## LaSiBO₅ stillwellite [P3₁], europium dopant on a lanthanum site (Eu_La)
r2SCAN with HSE06 band edges results
number of unpaired electrons (q = 0): 6
number of unpaired electrons (q = -1): 7

## BN, S migration by the interstitial mechanism, zinc-blende, charge +2, unpaired electrons: 2
CCSD(T) embedded in RPA+ results
remark: If the spin changes on the way, to 0 unpaired electrons, the barrier in r2SCAN could be as low as 4.10 eV; If the spin changes on the way, to 0 unpaired electrons, the barrier in HSE06 could be as low as 4.08 eV; The program warned of lost_moment; The program warned of embedding_orbital_count_uncertain and lost_moment; this method missed its lab check
migration energy for three-dimensional diffusion: 4.85 eV